Computed values

Crystal	Symmetry	System	Theory	Calculated smallest direct gap [eV]
HgZn₂Te₃	Cc	(010) slab, 13.2 Å thick	HSE06 hybrid DFT	1.854